Calculated properties

At the GGA-PBEsol level, the Au-Ag-Sn compound Au4Ag5Sn3 (P3m1) shows a formation energy of -0.05 eV/atom. According to GGA-PBE, BrCl2CsPb perovskite (P4/mmm) (uniaxial [100] strain of -3%, laterally clamped) has a lowest optical phonon at the zone centre (negative if imaginary) of -39.93 cm⁻¹.